First-principles data

one F atom replacing one O atom in amorphous Ga-Zn oxide (Ga:Zn atomic ratio 1:2), replacing O that was bonded to Zn at 1.95, 1.97, 2.00 and 2.02 Å, Fermi energy at the conduction band edge, with respect to ½F2 and ½O2 by r²SCAN (remark: a learned potential made the glass; not checked against measurements; one site in one model) → E_f (q = +1) -0.90 eV
TiN(001)/monoclinic HfO2(010)/TiN(001) capacitor, O atom (bonded to 3 Hf at 2.02 to 2.09 Å; 2.5 Å from the defect's centre; 4.3 Å into the monoclinic HfO2(010) from the electrode's outer plane) at interstitial O (2.1 Å into the monoclinic HfO2(010) from the electrode's outer plane) in a stack by r²SCAN (remark: one small model of the interface; the stack has a lower, rebuilt form; includes a wider rearrangement of the stack; atoms move off their sites) → ground-state Bader charge of O -1.30 e, occupancy gain of the atom carrying the core hole (states within about ±1 eV of EF) 0.00
the gas-phase dissociation GaCl2(NEtMe) → GaCl2 + NEtMe by B2GP-PLYP-D3(BJ)//ωB97X-D3(BJ) (remark: not checked against measurements) → D_0 3.23 eV
Si–N bond cleavage by aqueous OH⁻ in the silicon nitride cluster model Si(NHSiH3)3-NH2, with 3 extra explicit water molecules and 1 M etchant, via an associative route by LC-ωPBE-D3(BJ)/SMD//B3LYP-D4 (remark: this method missed its lab check; the change with temperature is unreliable; ωB97M-V's Si-N barriers are far below those from measured etch rates) → common logarithm of the transition-state theory (TST) rate per bond per second in 1 molar etchant at 80 °C 2.3
gaseous MoCl2(NMe2), name: dichloro(dimethylamido)molybdenum by B2GP-PLYP-D3(BJ)//ωB97X-D3(BJ) (remark: not checked against measurements; spin-contaminated) → vertical ionisation energy (VIE) 8.09 eV, AIE 7.67 eV, negative-ion vertical detachment energy 2.32 eV
Si-O hydrolysis step in acidic wet etching of SiO2 (modeled by the SiF3-OSi(OH)F2 cluster) with aqueous H3O⁺, with 3 extra explicit water molecules and 1 M etchant, via an associative route by LC-ωPBE-D3(BJ)/SMD//B3LYP-D4 (remark: this method missed its lab check; probably too high, as the hydronium must stay beside the bond) → Gibbs free energy barrier at 25 °C (largest rise from the reactants or any preceding minimum) 69.0 kJ mol⁻¹, common logarithm of the transition-state theory (TST) rate per bond per second in 1 molar etchant at 25 °C 0.7
free-standing monolayer 1T-PtS2 with two S vacancies, one in each face and as close as they can be, 2D periodic supercell with 46 atoms by HSE06+rVV10 on r2SCAN+rVV10 geometries → HOMO level (vacuum level = 0) -6.33 eV, lowest unoccupied eigenvalue aligned to the vacuum level -5.17 eV
fcc-Rh(111)/rs-TiN(111)/fcc-Rh(111) with an N-terminated, 3-atomic-layer TiN film, bottom/middle/top, surface cell ratio 9:7:9, ε_max = 1.2%, in-plane rotation of close-packed rows between adjacent crystals 19° (lower interface), 19° (upper interface), leads co-oriented by r2SCAN + Landauer transport (remark: this method missed its lab check on sharp joins of pure metals; an idealized interface; it has moments that may be an artifact) → resistance-area product 2.71 fΩ m², mean electron reflection probability 85.6 %, conductance per area from the Landauer formula 0.3160 ×10¹⁵ S/m²
amorphous In2O3, In atom (bonded to 5 O; 3.99 Å from the defect) at interstitial H (charge +1; as a hydroxyl; nearest metals In at 2.7 Å, In at 2.7 Å, In at 2.7 Å, In at 2.8 Å and In at 2.9 Å) by r²SCAN (remark: such values missed their lab check, which had only other elements; a learned potential made the glass) → nuclear quadrupole interaction constant C_Q(¹¹⁵In) -74 MHz, asymmetry parameter of the nuclear quadrupole interaction 0.89
gaseous TiF3(AsH3), name: (arsine)trifluorotitanium by ωB97M-V//ωB97X-D3(BJ) (remark: not checked against measurements) → AEA 0.87 eV
gas-phase dissociative electron attachment e⁻ + Mo(EtCp)(CO) → Mo(CO)⁻ + EtCp by r2SCAN-D4//ωB97X-D3(BJ) (remark: not checked against measurements; a ground state's spin is unsure) → thermochemical threshold at 0 K 3.07 eV
the gas-phase ion-pair formation e⁻ + InH2Cl → InHCl⁺ + H⁻ + e⁻ by ωB97M-V//ωB97X-D3(BJ) (remark: not checked against measurements) → thermochemical threshold at 0 K 9.55 eV
monoclinic (P21/c) Hf0.5Zr0.5O2 with La on 6.25% of the cation sites and compensating vacancies on 1.56% of the O sites, clamped to the polar phase's (001) plane at +1% biaxial strain, in its own lowest orientation, one quasi-random Hf15Zr15La2O63 cell by HSE06 on r2SCAN+rVV10 geometries (remark: not checked against measurements) → highest occupied level relative to that of the polar Pca2_1 film, aligned at the anions -0.04 eV, conduction band minimum relative to that of the polar Pca21 film (aligned at the anions) 0.05 eV
isolated system of one neutral yttrium atom and one neutral bismuth atom, lowest electronic state found, relative to the separated-atom limit by scalar-relativistic ωB97M-V (remark: not checked against measurements) → interaction energy ΔE_int at 0.8 Å 749.0 eV, interaction energy ΔE_int at 0.9 Å 465.2 eV, interaction energy ΔE_int at 1 Å 298.8 eV
amorphous InGaZnO4, O atom (bonded to 2 In and 2 Zn; 3.12 Å from the defect) at interstitial H (charge +1; as a hydroxyl; nearest metals Ga at 2.3 Å, Zn at 2.4 Å, Zn at 2.6 Å, In at 2.8 Å and In at 2.8 Å) by r²SCAN (remark: such values missed their lab check; a learned potential made the glass; includes a lasting rearrangement of the glass; the sign means little, as η is near 1) → ¹⁷O quadrupole coupling constant (C_Q) 3.33 MHz, asymmetry parameter of the nuclear quadrupole interaction 0.94
the aqueous cleavage of the Si-N bond of Si(NH2)3-NHSi(CH3)3 (a cluster model of SiCN) by water (helped by H3PO4), 3 further explicit waters, etchant at 1 mol/L, associative path by r2SCAN-D4/SMD//B3LYP-D4 (remark: this method missed its lab check) → Gibbs free energy of association of the separated reactants into the reactant complex at 25 °C -26.0 kJ mol⁻¹, Gibbs free energy of the first transition state (Si-O bond formation) relative to the separated reactants at 25 °C -4.5 kJ mol⁻¹, ΔG for forming the first intermediate, an adduct, from the separate reactants at 25 °C -22.2 kJ mol⁻¹, Gibbs energy ΔG at 25 °C of transition state 2 (2 hydrogen transfers) referenced to infinitely separated reactants -17.8 kJ mol⁻¹, ΔG(IM2) relative to isolated reactants (adduct, T = 25 °C) -75.9 kJ mol⁻¹, Gibbs free energy of the third intermediate (adduct) relative to the separated reactants at 25 °C -69.8 kJ mol⁻¹
dissociative (e,2e) reaction of gas-phase GaHI2 leading to neutral GaI2 and the H⁺ ion by PBE0-D3(BJ)//ωB97X-D3(BJ) (remark: not checked against measurements) → thermochemical threshold at 0 K 16.53 eV
the gas-phase dissociation SiHClBr → SiHBr + Cl by PBE0-D3(BJ)//ωB97X-D3(BJ) (remark: not checked against measurements) → D_0 3.50 eV
OSG network (SiCOH) of composition Si32C16O48H32 whose bridging units are 25% CH2, reaction Si-O + HCl → Si-Cl + H-O of one molecule with one Si-O bond, min. found across such bonds by r2SCAN+rVV10 (remark: this method missed its lab check on reaction energies; the glass is a bond-switching model) → ΔE_rxn (vs. free molecule + empty glass, negative = favourable) 0.07 eV
tetragonal strontium titanium trioxide, Ti vacancy defect (v_Ti), charge -1, spin 1/2, about C1 symmetry, nucleus: O with 1 O at 1.32 Å, 1 Ti at 2.39 Å and 4 Sr at 2.74 to 2.84 Å, 1.32 Å from the atom with the most spin by PBEsol on HSE06 geometries (remark: this charge is never the stable one; the state is in doubt; some of the distortion may be the host's own) → isotropic part of the ¹⁷O hyperfine tensor -19.6 MHz, b(¹⁷O) in A∥ = a + 2b -69.6 MHz, spin density integrated over the atom's Voronoi cell 0.412 electrons
gaseous PtOBr2, name: dibromooxoplatinum by ωB97M-V without VV10//ωB97X-D3(BJ) (remark: a ground state's spin is unsure) → permanent dipole moment (PDM) 0.31 D
nitrided SiO2 on Si(001), Si atom (bonded to 1 O at 1.63 Å, 1 F at 1.64 Å and 2 Si at 2.33 to 2.34 Å; bonded to the added F; 1.3 Å into the Si from the interface) at a regular Si-Si bond with added 2 F (charge 0; 1.3 Å into the Si from the interface) in a stack by PBEsol ΔSCF on HSE06 geometries (remark: atoms' shifts narrowly missed their lab check; one small model of the interface; the frozen core made Si's shifts 12% too large in test molecules) → Si 2p binding energy minus its mean over interior atoms of the silicon without the defect 1.92 eV, Si 2p ΔBE (initial-state part, ref. mean BE inside the Si without the defect) 1.25 eV, contribution of final-state effects to ΔEB(Si 2p), measured from the mean EB inside the Si without the defect 0.67 eV
a free-standing (001) film of 6 cation layers cut from polar orthorhombic (Pca21) Hf0.5Zr0.5O2, polar axis c, Hf and Zr in alternate planes, in-plane lattice relaxed, with areas as cut, with 1 × (OH⁻ added on the positive face and H⁺ added on the negative face) per 26 Å² cell by LDA on r2SCAN+rVV10 geometries (remark: not checked against measurements; rough, as the bare film leaves this phase) → E(products) − E(reactants) per pair of charges put on the faces when the bare slab takes up H2O 0.104 eV
the reaction hfac* → CF2C(O)CHC(CF3)O* + F* on Al-terminated θ-CuAl2(001), hfac: hexafluoroacetylacetonate by rev-vdW-DF2 → d(C–F) at the transition state for the bond being cleaved 1.66 Å, imaginary frequency of the transition state (magnitude, rigid slab) 376 cm⁻¹, net charge on the adsorbate at the saddle point (Bader partitioning) -2.86 e, change in forward activation energy on including zero-point energy -0.02 eV